{"compound": "In3AsSb2", "space_group": "I4/mmm, tetragonal", "system": "-3% biaxial strain in the (001) plane", "method": "GGA-PBE", "lattice strain Δd/d0 of the (001) planes [%]": 1.793}
{"compound": "matlockite-type BaFCl", "system": "+2.4% biaxial strain in the (001) plane", "method": "GGA-PBE", "lattice strain Δd/d0 of the (001) planes [%]": -2.643}
{"compound": "Ba3GeO5", "space_group": "I4/mcm", "system": "+1% biaxial strain in the (001) plane", "method": "GGA-PBE", "lattice strain Δd/d0 of the (001) planes [%]": -0.970}
{"compound": "ZnCd2S2Se", "space_group": "I-4m2, tetragonal", "system": "+1% biaxial strain in the (001) plane", "method": "GGA-PBEsol", "lattice strain Δd/d0 of the (001) planes [%]": -1.386}
{"compound": "Hf4Co4Si7", "space_group": "I4/mmm, tetragonal", "system": "+3% biaxial strain in the (001) plane", "method": "GGA-PBE", "lattice strain Δd/d0 of the (001) planes [%]": -1.307}
{"compound": "NbBa2ScO6", "space_group": "P4/mmm, tetragonal", "system": "+1.5% biaxial strain in the (001) plane", "method": "GGA-PBEsol", "lattice strain Δd/d0 of the (001) planes [%]": -0.882}
{"compound": "CsPbI3", "space_group": "P4/mbm", "system": "-1% biaxial strain in the (001) plane", "method": "GGA-PBE", "lattice strain Δd/d0 of the (001) planes [%]": 0.494}
{"compound": "B3Al2Sb5", "space_group": "I-4m2, tetragonal", "system": "+1% biaxial strain in the (001) plane", "method": "GGA-PBE", "lattice strain Δd/d0 of the (001) planes [%]": -0.696}
{"compound": "FeSe", "space_group": "P4/nmm, tetragonal", "system": "-1.5% biaxial strain in the (001) plane", "method": "rev-vdW-DF2", "remark": "doubtful", "lattice strain Δd/d0 of the (001) planes [%]": 1.406}
{"compound": "Ge2STe", "space_group": "Cm", "system": "-2% biaxial strain in the (001) plane", "method": "r²SCAN", "lattice strain Δd/d0 of the (001) planes [%]": 1.797}
{"compound": "alpha-SnO", "system": "-2% biaxial strain in the (001) plane", "method": "r2SCAN+D3(BJ)", "lattice strain Δd/d0 of the (001) planes [%]": 1.115}
{"compound": "kesterite SnZnCu2Se4", "space_group": "I-4, tetragonal", "system": "+2.4% biaxial strain in the (001) plane", "method": "GGA-PBEsol", "lattice strain Δd/d0 of the (001) planes [%]": -3.102}
{"compound": "MoW2Nb2", "space_group": "I4/mmm, tetragonal", "system": "+4.5% biaxial strain in the (001) plane", "method": "LDA", "lattice strain Δd/d0 of the (001) planes [%]": -3.108}
{"compound": "AgNiSi4", "space_group": "P4/mmm, tetragonal", "system": "-3% biaxial strain in the (001) plane", "method": "GGA-PBEsol", "lattice strain Δd/d0 of the (001) planes [%]": 4.957}
{"compound": "RuTiSr2O6", "space_group": "P4/mmm, tetragonal", "system": "-1.5% biaxial strain in the (001) plane", "method": "GGA-PBEsol", "lattice strain Δd/d0 of the (001) planes [%]": 0.925}
{"compound": "Mn3PtN", "space_group": "P-4m2", "system": "-2.4% biaxial strain in the (001) plane", "method": "GGA-PBEsol", "lattice strain Δd/d0 of the (001) planes [%]": 1.636}